First-principles data

Task: estimate the r2SCAN+rVV10 result for Cs12PaO7 [R-3, no. 148].
Answer: energy above the ground-state hull 10 meV per atom, cohesive energy E_c 3.44 eV/atom, DOS at E_F 0.17 per eV per atom, γ_bare 8.2 mJ/(mol K²), volumetric mass density 3.60 g/cc and energy of formation including the spin-orbit interaction -1.636 eV/atom